Calculated properties

Crystal & Symmetry & Functional & Remark & Result \\
\hline
antimony(V) selenide & C2/c & optB86b-vdW & doubtful: it includes the strain energy of another functional's geometry & energy of formation -0.01 eV per atom \\
Zn$_2$PdBa & R3m & PET-OMAD-S (machine-learned potential) & - & bulk modulus 48 GPa \\
AgHfY & P2$_1$/m & HSE & - & calculated band gap 0.00 eV \\
PdPtRhNb & I-4m2 & GGA-PBEsol & - & density of states within about 0.2 eV of the Fermi level 0.663 states/eV per atom; mean Fermi velocity 3.595 10⁵ m/s; shear modulus (Hill average) 115.6 GPa; Young's modulus (Hill average) 302.5 GPa; elastic constant C11 353.9 GPa; elastic constant C12 217.2 GPa \\